{"compound": "Pt3Ru2", "space_group": "I4/mmm", "system": "(001) face", "method": "r²SCAN", "surface energy γ [J/m2]": 1.91}